{"formula": "SiO2 on Si(001) under 1.5% biaxial compression", "case": "Si atom (bonded to 3 Si at 2.34 to 2.40 Å; 3.5 Å from the defect's centre; 7.6 Å into the Si from the interface) at a Si vacancy (charge -2; 7.7 Å into the Si from the interface) in a stack", "xc": "HSE06", "remark": "one small model of the interface", "ground-state IAO charge of Si [e]": -0.15}